Simulation summary

- ordered Hf0.2Zr0.8N [#166]: WC mean density of states in a window of roughly ±0.2 eV centred on E_F 0.351 states/eV per atom
- Mo3TaCN [#8], (001) biaxial strain, ε = +2.25%: DFT (r2SCAN) mean density of states in a window of roughly ±0.2 eV centred on E_F 0.585 states/eV per atom, strain energy E_s 15.54 meV per atom, average of the two in-plane principal stresses (tension taken as positive) 7.939 GPa